{"formula": "orthorhombic TiZrN2", "sg": "Pmmn", "case": "V_Ti⁰ center, 32-atom supercell, elemental reference states", "xc": "SevenNet-l3i5 (machine-learned potential)", "energy of formation [eV]": 3.3}
{"formula": "rhombohedral AgAu(10-11) surface", "sg": "R-3m", "case": "10.1 Å thin film", "xc": "PBEsol", "density of states within about 0.2 eV of the Fermi energy [states/eV per atom]": 0.266}
{"formula": "monoclinic Ge2SSe(010) surface", "sg": "Cm", "case": "9.6 Å thin film", "xc": "LDA", "remark": "doubtful: it includes the strain energy of another functional's geometry", "γ_surf [J m⁻²]": 0.5}
{"formula": "trigonal AlGa2P2As", "sg": "P3m1", "case": "P_Al⁰ center, 24-atom supercell, elemental reference states", "xc": "SevenNet-l3i5 (machine-learned potential)", "energy of formation [eV]": 2.0}
{"formula": "zinc-blende GaN(110) surface", "case": "7.9 Å thin film", "xc": "LDA", "electron affinity χ [eV]": 4.6, "experiment": "GaN (wurtzite, P63mc): electron affinity 4.1 eV (298 K)"}
{"formula": "TiNiGe", "sg": "Pnma", "case": "(010) surface, 3.8 Å film", "xc": "r²SCAN", "workfunction [eV]": 4.4}
{"formula": "ScCoSn", "sg": "Fmmm", "xc": "LDA", "magnetic moment per atom [Bohr magnetons per atom]": 0.0}
{"formula": "TaC", "sg": "P63mc", "case": "(11-20) surface, 3.4 Å film", "xc": "PBE", "remark": "doubtful", "workfunction [eV]": 3.8, "experiment": "TaC (Fm-3m): work function 3.7 eV (in vacuum, approximate)"}
{"formula": "triclinic Sn3Si5", "sg": "P1", "xc": "PBE", "density of states within about 0.4 eV of the Fermi energy [states/eV per atom]": 0.170}
{"formula": "GePb3C3Sn", "sg": "P3m1", "case": "(11-20) surface, 7.9 Å film", "xc": "r2SCAN+rVV10", "theoretical band gap Eg [eV]": 0.4}
{"formula": "tetragonal Si4C3Ge", "sg": "P-4m2", "case": "V_Ge⁰ center, 32-atom supercell, elemental reference states", "xc": "PW91", "remark": "doubtful: it includes the strain energy of another functional's geometry", "energy of formation [eV]": -2.6}
{"formula": "orthorhombic SnSiO4", "sg": "Cmmm", "case": "Bi_Sn center, doped at 1 in 4, biaxially strained by +1% in the (001) plane (tetragonal {001})", "xc": "B3LYP", "theoretical largest Eg near the Fermi energy [eV]": 1.661, "theoretical E_gap (HOMO-LUMO) [eV]": 0.000}
{"formula": "hexagonal MoZrN2(11-20) surface", "sg": "P-6m2", "case": "6.0 Å thin film", "xc": "PBE", "nearest-neighbor distance averaged over all atoms [Å]": 2.069, "slab thickness between the outermost nuclei [Å]": 4.645, "smallest interatomic separation [Å]": 1.987}
{"formula": "tetragonal AlRu2Ta", "sg": "P4/mmm", "xc": "PET-OMAD-S (machine-learned potential)", "elastic stiffness constant C44 [GPa]": 114.6, "Poisson's ratio from the Hill-averaged bulk and shear moduli": 0.271, "polycrystalline longitudinal elastic wave velocity vl [km/s]": 5.808, "S-wave velocity of the polycrystalline material [km/s]": 3.257, "θD from elastic constants [K]": 444.1}
{"formula": "hexagonal Sn3Ge3N8", "sg": "P-6", "case": "Ge_Sn⁰ center, 28-site supercell", "xc": "PBEsol", "theoretical largest Eg near the Fermi energy [eV]": 0.604, "theoretical E_gap (HOMO-LUMO) [eV]": 0.604}
{"formula": "B2 FeRh", "sg": "Pm-3m", "xc": "PBEsol", "density of states within about 0.4 eV of the Fermi energy [states/eV per atom]": 1.100, "spin polarization near the Fermi level [%]": -61.89, "maximum spin magnetic moment on a single atom [μ_B]": 3.120, "experiment": "ordered moment 3.2 μB (CsCl type, for Fe, ferromagnetic phase, above transition, neutron diffraction)"}
{"formula": "SnGe", "sg": "P63/mmc", "case": "(10-10) surface, 17.8 Å film", "xc": "PW91", "remark": "doubtful: it includes the strain energy of another functional's geometry", "γ_surf [J m⁻²]": 0.3}
{"formula": "Al", "sg": "Fm-3m", "case": "(001) surface, 4.0 Å film", "xc": "WC", "theoretical band gap Eg [eV]": 0.0, "experiment": "bulk Al (Fm-3m): band gap 0 eV (a metal, no gap)"}
{"formula": "trigonal In3AgNi(11-20) surface", "sg": "P3m1", "case": "4.6 Å thin film", "xc": "r2SCAN+rVV10", "workfunction [eV]": 4.3}
{"formula": "rhombohedral CdMgSe2", "sg": "R3m", "xc": "MACE-MPA-0+D3(BJ) (machine-learned potential)", "atomic volume [Å3/atom]": 27}
{"formula": "CsKO", "sg": "F-43m", "case": "(110) surface, 4.7 Å film", "xc": "LDA", "nearest-neighbor distance averaged over all atoms [Å]": 2.536, "slab thickness between the outermost nuclei [Å]": 3.044, "smallest interatomic separation [Å]": 2.474}
{"formula": "MgSn3O4", "sg": "Amm2", "case": "sheet, 1 layer", "xc": "LAK", "remark": "doubtful", "electron affinity χ [eV]": 2.7}
{"formula": "rhombohedral SnGeSi3", "sg": "R3m", "case": "V_Ge⁰ center (site 1 of 2), 30-site supercell", "xc": "PBE", "density of states within about 0.4 eV of the Fermi energy [states/eV per atom]": 0.211}
{"formula": "Ta2O5", "case": "film, in (010) orientation,, thickness of about 13 Å, with substitution of the outermost O by S", "xc": "PBEsol", "workfunction [eV]": 4.2}